Zn2P2Se6 (zinc phosphorus triselenide) (space group #12) by r2SCAN+rVV10 => E_form -0.38 eV atom⁻¹
Ba2Nb3VO12 (space group #1) by r²SCAN => E_form -3.04 eV atom⁻¹